First-principles data

Crystal  Case  Method  Remark  ⁶⁷Zn quadrupole coupling C_Q (eQV_zz/h) [MHz]
low-density amorphous InGaZnO4 (5.24 g/cm³)  Zn atom (bonded to 3 O; to 4 O without the defect; 2.66 Å from the defect) at an O vacancy (charge 0; the missing O was bonded to 1 In and 3 Zn; nearest metals Zn at 1.8 Å, In at 1.9 Å, Zn at 2.3 Å and Zn at 2.7 Å)  LAK on r²SCAN geometries  such values missed their lab check; a learned potential made the glass  60.7